First-principles data

When SrSnO3(010) deposited on Ca3WO6(001) is calculated with r2SCAN+rVV10, the W_sep is 3.15 J/m², the shortest film–substrate distance is 1.98 Å and the interface dipole potential step ΔV is 1.15 eV.